Calculated properties

[phonons alone in r²SCAN, at 300 K] Co5Si9P (R3m), spin-orbit: if heavy: phonon-limited electrical resistivity at room temperature = 11.86 μΩ-cm, conduction-electron mean free path at room temperature calculated with r2SCAN plus any correction for spin-orbit interaction = 10.6 nm
[phonons alone in PBEsol, with the spins held in order, at 300 K] CrTe (R3̄m) (remark: relaxed again to a volume 8% smaller than its try's): phonon-limited electrical resistivity at room temperature = 36.70 μΩ-cm, phonon-limited electron mean free path at room temperature = 5.9 nm [measured: CrTe (B8_1 (NiAs type), P63/mmc): resistivity 500 μΩ cm (298 K)]